Q: What does r2SCAN give for Li2CdBr4 (I-42m)?
A: The ε_inf is 3.05.

Q: What does Boltzmann equation in r2SCAN give for AcCoN₃ (No. 12)?
A: The orientation-averaged phonon thermal conductivity at 300 K from r²SCAN Boltzmann transport calculations is 2.61 W/(m K) and the r2SCAN κph at 300 K for a crystallite size of 50 nm is 1.6 W/(m K).

Q: What does Boltzmann equation in PET-MAD, on a structure that the potential relaxed and DFT didn't give for KSbSe₂ (No. 15) (temperature: 300)?
A: The orientationally averaged κph at T = 300 K from the BTE with MLIP force constants is 0.87 W/(m K), the MLIP-BTE lattice thermal conductivity κL in the best-conducting direction at 300 K is 1.13 W/(m K), the lowest directional lattice thermal conductivity at 300 K from the Boltzmann transport equation with a machine-learning interatomic potential is 0.70 W/(m K), the MLIP-based Boltzmann-transport lattice thermal conductivity anisotropy (highest/lowest direction) at 300 K is 1.61, the MLIP-BTE average κ_lat at 300 K with no isotope scattering is 0.87 W/(m K) and the average phonon linewidth as a percentage of frequency at 300 K from a BTE calculation with a machine learning potential (MLP) is 5.7 %.

Task: estimate the Boltzmann equation in PET-MAD, on a structure that the potential relaxed and DFT didn't result for RbYAs₄O₁₂ (No. 162) (temperature: 300).
Answer: orientationally averaged κph at T = 300 K from the BTE with MLIP force constants 7.01 W/(m K), MLIP-BTE lattice thermal conductivity κL in the best-conducting direction at 300 K 9.84 W/(m K), lowest directional lattice thermal conductivity at 300 K from the Boltzmann transport equation with a machine-learning interatomic potential 1.36 W/(m K), MLIP-based Boltzmann-transport lattice thermal conductivity anisotropy (highest/lowest direction) at 300 K 7.25, MLIP-BTE average κ_lat at 300 K with no isotope scattering 7.06 W/(m K) and average phonon linewidth as a percentage of frequency at 300 K from a BTE calculation with a machine learning potential (MLP) 1.2 %

Q: What does rev-vdW-DF2 give for AuBrCl₂ (No. 20)?
A: The formation energy from the elements is -0.26 eV/atom.

Q: What does r2SCAN+rVV10 give for La₂H₃ (No. 164)?
A: The density is 5.70 g/cm³, the energy above the lowest-energy combination of other phases is 93 meV per atom, the crystal binding energy relative to isolated atoms is 3.68 eV/atom and the total density of states (TDOS) at EF is 0.48 per eV per atom.

Q: What does HSE06 with spin-orbit coupling give for tetradymite-type Sb2Te2Se (R-3m)?
A: The E_inv (HSE06, negative for inverted bands) is -0.19 eV, the energy gap Eg from HSE06 with spin-orbit interaction is 0.19 eV and the HSE06 topologically non-trivial gap is 0.19 eV.

Task: estimate the r2SCAN+rVV10 result for HgZn2S3 (Cmc21).
Answer: volume per atom 21.2 Å3/atom

Q: What does PET-OMat give for ErAlWO₆ (No. 149)?
A: The temperature derivative of pressure at constant volume and 300 K from a machine-learned interatomic potential is 2.54 MPa/K.

Task: estimate the phonons alone in PBEsol, with the spins held in order, at 300 K result for Heusler Rh₂MnGe.
Answer: phonon contribution to the electrical resistivity at 300 K 23.58 micro-ohm cm and phonon-limited electron mean free path at 300 K 7.9 nm

Task: estimate the r2SCAN result for LiPtH (P-6m2).
Answer: ρel-ph (T = 300 K, lowest-resistivity direction) 3.52 micro-ohm cm, resistivity anisotropy ρ_max/ρ_min 25.42, phonon-limited resistivity at 77 K from the Ziman formula (r2SCAN) 0.95 micro-ohm cm, r2SCAN phonon-limited TCR at 300 K 0.357 % per K, Drude relaxation time at 300 K (r2SCAN) 25.8 fs and Drude plasma frequency calculated with r2SCAN 6.06 eV

Q: What does HSE06 give for Si₂ON₂ (No. 15)?
A: The calculated minimum direct energy gap is 6.90 eV.

Q: What does r2SCAN give for K₂LaAu₂Se₂ (No. 166)?
A: The volume per atom is 30.9 Å3/atom.

Task: estimate the r2SCAN result for Rb2Li2HfSe4 (C222).
Answer: clamped-ion permittivity ε∞ computed with the r2SCAN functional 3.69

Task: estimate the PBEsol result for Mg₃Hg₂In (No. 51) (wavelength: 250, thickness: 10).
Answer: minimum plasma energy over polarizations 7.00 eV

When OsAsTe (P21/c) is measured, the density is 10.99 g/cm³ (arsenopyrite type, 298 K, X-ray density).
Q: What does r2SCAN give for OsAsTe (No. 14)?
A: The density is 10.82 g/cm³, the energy above the lowest-energy combination of other phases is -60 meV per atom and the crystal binding energy relative to isolated atoms is 4.69 eV/atom.

Q: What does HSE06 give for BiSbS₃ (No. 11)?
A: The calculated minimum direct energy gap is 1.37 eV.

Q: What does HSE06 give for In3AsTe3 (Pm)?
A: The calculated minimum direct energy gap is 0.32 eV, the density is 5.56 g/cm³ and the energy above the lowest-energy combination of other phases is 9 meV per atom.

Task: estimate the r2SCAN+rVV10 result for Rb₂TlBiF₆ (No. 225).
Answer: volume per atom 22.4 Å3/atom

Task: estimate the Boltzmann equation in PET-MAD, on a structure that the potential relaxed and DFT didn't result for La₄O₅Se (No. 164) (temperature: 300).
Answer: off-diagonal fraction κOD/κL at 300 K (phonon Boltzmann transport, MLFF) 12 %, 4-phonon scattering normalised by total scattering for heat-transporting modes at 300 K (phonon Boltzmann equation, MLFF) 15 % and phonon MFP at 50% of cumulative κL at 300 K from the Boltzmann transport equation with an MLIP 7.3 nm

Q: What does isotropic Eliashberg theory in PBEsol give for Ti₄Mo₃Zn (No. 229)?
A: The superconducting transition temperature from isotropic Eliashberg theory is 11.6 K.

Q: What does r2SCAN+rVV10 give for Mg3WO6 (R3)?
A: The formation energy from the elements is -2.81 eV/atom.

Q: What does r2SCAN give for LaPdPt₂Au₂ (No. 65)?
A: The formation energy from the elements is -0.68 eV/atom.

In the lab, CuI (F-43m) shows a band gap of 3.1 eV (approximate value).
Q: What does DD-r2SCANH with spin-orbit coupling give for gamma-CuI (No. 216)?
A: The calculated band gap is 2.82 eV.

As measured, In2O3 (R-3c) has an optical gap of 3.7 eV (corundum (α)).
Task: estimate the DD-r2SCANH with spin-orbit coupling result for rh-In₂O₃.
Answer: calculated band gap 3.62 eV

Task: estimate the HSE06, on the structure from r2SCAN+rVV10, of the electrons alone, at long wavelengths result for Mg(ClO2)2 (P-1).
Answer: refractive index n (HSE06) 1.666 and optical birefringence from the HSE06 hybrid functional 0.305

Q: What does r2SCAN give for BaSiS₃ (No. 194)?
A: The TDDFT absorption depth at 30.4 nm is 122.3 nm, the TDDFT absorption depth at 58.4 nm is 8.0 nm, the TDDFT reflectance at 30.4 nm is 0.52 %, the TDDFT reflectance at 58.4 nm is 14.9 % and the ratio of the absorption depth at 30.4 nm to that at 58.4 nm is 15.2.

Q: What does r2SCAN+rVV10 give for Lu2SnSe4 (Fd-3m)?
A: The DOS effective mass of electrons mde is 4.02 m₀, the lightest principal electron mass is 0.68 m₀, the electron effective mass in the heaviest direction is 0.68 m₀, the CB to CB+1 separation ΔE at the CBM k-point is 0.38 eV, the m*_DOS,h is 3.96 m₀ and the mh* along the lightest direction is 0.60 m₀.

Task: estimate the r2SCAN result for Ru2TaSn (I4/mmm) (remark: the magnetic order is undecided).
Answer: largest local moment 0.58 Bohr magnetons, magnetization 0.00 T, magnitude of the spin polarization at the Fermi level 0.0 % and energy by which FM order is favored over the best competing order -3 meV per magnetic atom

Q: What does r2SCAN give for SrAlSiF (No. 156)?
A: The formation energy from the elements is -1.69 eV/atom.

Task: estimate the r2SCAN result for CaMnAsH (No. 166).
Answer: largest local moment 4.02 Bohr magnetons, magnetization 0.00 T and energy by which FM order is favored over the best competing order -326 meV per magnetic atom

Task: estimate the PBEsol result for CaScNb2N4 (P-3m1).
Answer: ρel-ph (T = 300 K, lowest-resistivity direction) 41.92 micro-ohm cm, resistivity anisotropy ρ_max/ρ_min 2.17, phonon contribution to the electrical resistivity at 77 K (Ziman formula) 2.75 micro-ohm cm, phonon-limited TCR at 300 K 0.47 % per K, Drude relaxation time at 300 K 9.0 fs and DFT-PBEsol intraband plasma frequency 3.26 eV